GeH4 on an otherwise clean Ir(111) surface (coverage 0.98 per nm², reacted: split into GeH (on Ir) and 3 × H (on Ir), 3 Ge-H bonds opened) was studied in RPBE, where its min. d(Ge–Ir), adsorbate Ge to surface Ir equals 2.42 Å. An O atom (neighbours Zn at 1.94 Å (which has 4 O), In at 2.07 Å (6 O), In at 2.10 Å (6 O)) in amorphous InGaZnO4 (cooled at 3 K/ps) (defect-free, quenched sample 3, 1 eV broadening, energy scale calibrated to ZnO's measured peak) was studied in r²SCAN with half a core hole (remark: not checked against measurements; a learned potential made the glass), where its σ_peak (O K-edge absorption, 1st of 5 peaks) equals 0.87 Mb, its O K-edge XAS peak cross-section (peak 2 of 5) equals 0.94 Mb, its σ_abs at the 3rd of 5 O K-edge peaks equals 0.96 Mb, its O K-edge XAS peak cross-section (peak 4 of 5) equals 0.42 Mb and its O K-edge XAS peak cross-section (peak 5 of 5) equals 0.43 Mb. The reaction O-H* + Si(OH)(OtBu)3 → O-Si(OtBu)3* + H2O (Si(OH)(OtBu)3 = tris(tert-butoxy)(hydroxy)silane) on SiOCH model surface of methylated a-SiO2 (2.8 Si-CH3/nm², 1.4 OH/nm²) (A = 1.45 nm², P = 10 Pa) was studied in transition-state theory on rev-vdW-DF2//r²SCAN+rVV10 (remark: this method missed its lab check on sticking probabilities; one patch of a glass that a learned potential made; the slab may have a lower form; with estimated vibrations), where its log10 k_fwd (k_fwd in s⁻¹, adsorbed reactant) at 250 °C equals -3.3. atomic F adsorbed on Al-terminated γ-TiAl(110) (in-plane cell area 1.37 nm²) was studied in optB88-vdW//rev-vdW-DF2 (remark: not checked against measurements), where its mean energy of formation per adsorbate from F2(g) at 0.7 per nm² equals -4.25 eV and its mean energy of formation per adsorbate from F2(g) at 11.0 per nm² equals -4.52 eV. nitrogen substituting for oxygen in amorphous indium zinc oxide with In:Zn = 2:1 (avg. of 4 sites, 3 In + 1 Zn around the substituted O position) was studied in hybrid DFT (HSE06) (remark: a learned potential made the glass; not checked against measurements, and a related check on crystals missed; the RPA puts such levels lower in energy), where its trap depth Ec − Et (1+/1-) equals 0.17 eV. Within r²SCAN+rVV10, one Ti atom on free-standing monolayer 1H-WS2 with a vacancy of one W and all its six S neighbours (remark: this method missed its lab check; includes a lasting relaxation of the sheet; the empty opening is metastable) is found to have an Eb at the lowest-energy site, relative to the free atom (positive = bound) of 7.21 eV, an energy at the top of the pass-through barrier, relative to the atom far from the sheet of -7.06 eV, a lowest-energy-site energy with respect to bulk titanium of -2.34 eV, a transition-state energy for passing through the sheet, relative to bulk Ti of -2.19 eV, a most favorable site energy, adatom on the perfect sheet as reference of -5.34 eV and a transition-state energy for passing through the sheet, relative to an adatom on the pristine sheet of -5.19 eV. A C substitutional on N (C_N) in zinc-blende BN (lowest-energy configuration for each charge state) was studied in DFT (r2SCAN) (remark: not checked against measurements), where its relaxation volume ΔV_rel of the +1 charge state, Fermi energy at the valence band edge equals 2.9 Å³, its relaxation volume (charge state +1, electron reservoir at the CBM) equals 3.4 Å³, its linear strain dependence of the formation energy under in-plane biaxial tension on (001), defect charge +1, Fermi level pinned at the valence band edge equals -110 meV/% and its dE_f/dε (uniaxial stress ∥ [110], tensile ε > 0, q = +1, EF = E_VBM) equals -55 meV/%. the chlorination of Al(CH3)2Cl* to Al(CH3)2Cl2* by adsorbed scandocene chloride leaving Cp2Sc* on the Al/Sc-terminated (111) face of Al3Sc was studied in optB88-vdW//rev-vdW-DF2 (remark: this method puts whole depositions too far uphill), where its energy of reaction with all species adsorbed separately equals 0.42 eV. Within r²SCAN+rVV10, GaN (wurtzite), Be content 16.7% and Ti content 16.7% of cation sites (fully relaxed, single Ga32Be8Ti8N48 SQS, single domain) (remark: not checked against measurements) is found to have a piezoelectric stress constant e33 of 1.21 C/m2, a piezoelectric stress constant e31 of -0.31 C/m2, a piezoelectric stress constant e15 of -0.14 C/m2 and an e31,f of -0.74 C/m2. Cu at the Σ9 (114)[1-10] symmetric tilt grain boundary in fcc Rh (one solute atom per 1.23 nm²) was studied in DFT (PBEsol) (remark: the same calculation in r2SCAN missed its lab check), where its lowest segregation energy, referenced to a substitutional site in bulk Rh (negative values favour segregation) equals -0.26 eV. Within one-shot HSE06 on r²SCAN+rVV10 orbitals and geometries, a free-standing (110) film of 8 cation layers cut from polar orthorhombic (Pca21) ZrO2 (polar axis c, with 3 NH3 taken up on each face per 37 Å² cell) (remark: not checked against measurements; some molecules are loosely bound and turn easily; sensitive to the arrangement of H; the k-mesh can miss a band edge) is found to have an EA (bulk band edge, mean of both faces) of 0.57 eV. The reaction In* + 3 F* + HCl(g) → In vacancy + InF2Cl(g) + HF(g) at a top In atom (originally bonded to 6 F) on InF3 (01-12) (surface area of 1.17 nm² per cell) was studied in rev-vdW-DF2//r²SCAN+rVV10 (remark: r2SCAN+rVV10 missed its lab check on which materials etch), where its overall reaction energy per atom removed equals 3.67 eV. the reaction H2O + Si(OH)(SiH3)2(SnH3) → Si(OH)2(SiH3)(SnH3) + SiH4 in aqueous solution (undissociated species, c = 1 mol/L, pure H2O as implicit solvent only) was studied in ωB97M-V/SMD//B3LYP-D4 (remark: checked against only a few measurements), where its Gibbs free energy change for the reaction at 25 °C equals -98.1 kJ/mol and its electronic energy of reaction equals -82.3 kJ/mol. Within DFT (r2SCAN), a Ga atom (bonded to 4 O; 3.69 Å from the defect) at interstitial H (charge -1; as a hydroxyl; nearest metals In at 2.7 Å, In at 2.7 Å, In at 2.7 Å, Ga at 2.8 Å and In at 3.2 Å) in amorphous ternary oxide containing indium and gallium in a mole ratio of 3 to 1 (remark: not checked against measurements; a learned potential made the glass; metals trap two of the electrons, and in HSE06 such forms are almost never as stable as charge +1; includes a lasting rearrangement of the glass; without the cell's charged background, about 0.2 eV higher per unit of positive charge; with the core hole its sign may differ) is found to have an initial-state Ga 1s core-level binding energy shift relative to the Ga average in the defect-free film of -0.18 eV and a ΔEB(Ga 1s, initial state) with respect to the same site in the defect-free cell of 0.04 eV. the reaction cyclo[C(CHC)CH(O)CCHCHCH]* → cyclo[C(CHC)CCHCHCCH(O)]* + H* on Ru(10-15) was studied in harmonic transition-state theory on rev-vdW-DF2 (remark: this method missed its lab check on barriers), where its lg(k_fwd/s⁻¹) at 200 °C equals 6.9, its lg(k_fwd/s⁻¹) at 300 °C equals 8.0, its lg(k_fwd/s⁻¹) at 400 °C equals 8.8 and its log10 of the reverse rate coefficient in s⁻¹ per surface site at 300 °C, for unit coverages of the reacting species equals 7.7. trisilylamine adsorbed on a free sheet of graphene (adsorbed as the whole molecule, 0.77 per square nanometre) was studied in r²SCAN+rVV10 (remark: not checked against measurements), where its adsorption energy E_ads (negative = exothermic) equals -0.50 eV. oxygen vacancy in amorphous indium–gallium–zinc oxide (In:Ga:Zn atomic ratio 4:1:1) (model 4 (174 atoms/cell), Fermi level at EC, reservoir ½O2) was studied in DFT (r2SCAN) (remark: a learned potential made the glass; not checked against measurements; corrected for the glass's own relaxation), where its formation energy of the most stable site plus percolation barrier for migration, charge +2 equals 2.39 eV. Within LC-ωPBE-D3(BJ)/SMD//B3LYP-D4, Ge–Si bond oxidation in Ge(SiH3)(OH)2-SiH3 (SiGe cluster model) by aqueous H2O2 (6 additional explicit water molecules, 1 M etchant, stepwise oxidation) (remark: this method missed its lab check; the change with temperature is unreliable; ωB97M-V's barriers for Ge and SiGe are far above those from measured etch rates) is found to have a log₁₀(k_TST/s⁻¹) per bond (80 °C, [etchant] = 1 M) of -5.4. Within r²SCAN+rVV10, the reaction Si-C + HF → Si-F + H-C of one molecule with one Si-C bond in Si42C10O64 model of amorphous silicon oxycarbide containing 9 at.% carbon and no hydrogen (cleavage of one 2.05 Å bond chosen for a low-lying transition state, between an attacked Si bonded to 2 O and 2 C and a leaving C bonded to 4 Si at 100°, 101° and 113° to the cleaved bond) (remark: this method missed its lab check on reaction energies; the glass is a bond-switching model) is found to have a Gibbs energy of reaction ΔrG (25 °C, all partial pressures 1 bar) of -0.94 eV, a Gibbs energy of reaction ΔrG (400 °C, all partial pressures 1 bar) of -0.33 eV and a Gibbs energy of reaction ΔrG (900 °C, all partial pressures 1 bar) of 0.48 eV. B–O bond scission via acidic hydrolysis with H3O⁺(aq) in the B(OH)2–OSi(OH)3 cluster model of borosilicate glass (3 extra explicit H2O, [etchant] = 1 M, associative alternative to the lowest pathway found) was studied in LC-ωPBE-D3(BJ)/SMD//B3LYP-D4 (remark: this method missed its lab check; probably too high, as the hydronium must stay beside the bond), where its Δ‡G at 25 °C (greatest increase from the reactants or any preceding local minimum) equals 73.2 kJ/mol. Within ωB97X-D3(BJ), gaseous butyrolactone (name: γ-butyrolactone) is found to have a smallest carbon-oxygen bond distance of 1.195 Å, a maximum C–O bond length of 1.437 Å, a minimum C-C bond length of 1.520 Å, a longest C–C bond of 1.530 Å, a smallest carbon-hydrogen bond distance of 1.088 Å and a maximum C–H bond length of 1.094 Å. A B substitutional on Ge (B_Ge) in zinc-blende Ge0.5Si0.5 (modeled as ordered, q = -1 defects at 1E20/cm³, no phonon scattering by electrons or holes) was studied in PBEsol (partly with r²SCAN force constants) + T-matrix and Boltzmann transport (remark: the same calculation in r2SCAN missed its lab check on dopants that give free carriers; the real, disordered material conducts heat much less well), where its κL at 200 K equals 96.8 W m-1 K-1, its κL at 400 K equals 51.8 W m-1 K-1 and its κL at 600 K equals 35.7 W m-1 K-1. the dissociation of adsorbed IrH(PF3)2 into adsorbed Ir(PF3)2 and H on the Al/Ir-terminated IrAl(110) surface was studied in rev-vdW-DF2 (remark: this method missed its lab check), where its forward activation barrier from the adsorbed reactant equals 0.05 eV. Within optB88-vdW on rev-vdW-DF2 geometries, an ordered monolayer of the phosphonic acid C12H11O3P (R-PO(OH)2 → RPO3H* + ½ H2, R = biphenyl-4-yl) on Cu(100) (clean surface) (4.51 molecules/nm², 2 per cell) (remark: not checked against measurements; noisy by about 0.05 eV) is found to have a bare-substrate work function of 4.83 eV. The reaction Si2H6(g) → SiH3* + SiH3* (dissociative adsorption) at the two atoms of one dimer (bare Ge and bare Ge) on otherwise chlorine-terminated Ge(001) 2x1 surface (A = 2.56 nm² per surface cell) was studied in HSE06-D3(BJ)//r²SCAN+rVV10 with a ωB97M-V cluster correction (remark: r2SCAN+rVV10 missed its lab check on barriers; the saddle may be that of another motion), where its activation energy with respect to the adsorbed reactant equals 0.53 eV, its apparent barrier referenced to separated reactants equals -0.50 eV, its Ea,rev equals 1.86 eV and its overall activation energy, largest rise from any state to a later one equals 0.53 eV. Within B2GP-PLYP-D3(BJ)//ωB97X-D3(BJ), the vapor-phase elimination of atomic O from ReO2F2 to give ReOF2 (remark: not checked against measurements) is found to have a D_0 of 5.82 eV. polar orthorhombic (Pca21) Hf0.5Zr0.5O2 with Al on 12.5% of the cation sites, Ge on 6.25% of the cation sites and compensating vacancies on 3.12% of the O sites (stress-free, one quasi-random Hf13Zr13Al4Ge2O62 cell, uniform polarization reversal with the polar and spacer layers swapping roles) was studied in DFT (PBEsol) (remark: not checked against measurements; the polar phase is strongly distorted), where its ΔE between final and initial polarization states, E_final − E_initial, with dopants kept on their original sites equals -20.6 meV per formula unit and its spontaneous polarization Ps (half the switched charge along c) equals 35.8 μC cm⁻². SiIOC(CH3)(CHC(CH3)(O))(a) → acac(a) + SiI(a) on CoSi (100) with Co/Si termination (acac: acetylacetonate) was studied in rev-vdW-DF2 (remark: the saddle has no imaginary mode on a rigid slab; close to its periodic image, so may depend on the cell's size; the barrier may be too low, as DFT didn't follow the whole path), where its breaking O-Si bond distance at the TS equals 2.39 Å, its q_ads(TS), net Bader charge equals -1.03 e and its ZPE(TS) − ZPE(reactant state) equals -0.03 eV. Within r²SCAN+rVV10, a self-supporting (011)-cut sheet of orthorhombic HfO2 (polar space group Pmn2_1, No. 31) made up of 5 layers of cations (indexed on a 3.4 × 5.1 × 3.8 Å cell, with 4 H2O taken up on each face per 43 Å² cell, faces named by its polarization as cut) (remark: not checked against measurements; the film left that phase as it relaxed, and what it became depends on the search) is found to have a mean distance from OH to its 2 neighboring cations at the surface with positive polarization charge of 2.23 Å, an average Bader charge of OH coordinated to 2 cations on the positively polarized surface of -0.70 e, a mean Bader charge of H2O bound to no cations (at the polarization's positive face) of 0.00 e, a mean bond distance of H2O with 1 neighboring cation at the surface with positive polarization charge of 2.30 Å and an average Bader charge of H2O coordinated to 1 cation on the positively polarized surface of 0.02 e. Within HSE06 ΔSCF on r²SCAN+rVV10 geometries, a Cl atom (in Cl3Hf; bonded to Hf; Cl-Hf 2.36 Å) of the adsorbed product of the step O-H* + HfCl4 → O-HfCl3* + HCl on OH/H-terminated GaAs(110) (one OH on each top-layer Ga, one H on each top-layer As) (coverage = 0.74/nm2) (remark: not checked against measurements; the surface is metastable, as it has a lower form; the product may have lower forms) is found to have a Cl 2p3/2 core-level shift with respect to Hf-bound Cl in gaseous HfCl4 of -3.01 eV. Within r²SCAN on r²SCAN+rVV10 geometries, wurtzite Al0.500Sc0.500N, 180° domain wall, (10-10) wall plane (IDB* boundary (zigzag), random-alloy model with 216 sites, one configuration only) (remark: not checked against measurements) is found to have a domain wall formation energy per unit area of 133 mJ/m² and a mean energy barrier for one-step propagation of a planar domain wall of 139 mJ/m². Within ωB97M-V//ωB97X-D3(BJ), gaseous ScS (name: scandium monosulfide) is found to have a Sc 4s character of the added electron's orbital in the geometry-optimised anion of 75 %, a Sc 3d character of the added electron's orbital in the geometry-optimised anion of 9 %, a weight of the relaxed anion's excess-electron orbital outside the span of the occupied free-atom shells of 12 % and an rms radius of the anion orbital holding the extra electron after geometry relaxation of 2.3 Å.